Simulation summary

Task: estimate the r2SCAN+rVV10 with HSE06 band edges result for magnesium substituting for copper in Cu2HgSeSiTe3 (Cm, #8) (in the growth regime where the defect forms most readily).
Answer: defect formation energy with EF halfway between the VBM and CBM 0.99 eV

Task: estimate the HSE result for the (101) Cl2Cu2O6Se2Sr surface (P21, #4) (CuCl termination above SeO, from the bulk band edges).
Answer: ionization energy 7.57 eV